Simulation summary

cristobalite-type GeO2 in P41212
functional: DFT-PBE
calculated smallest valence-to-conduction band gap at the same k-point: 3.490 eV
observed: GeO2 (rutile, P42/mnm): band gap 4.6 eV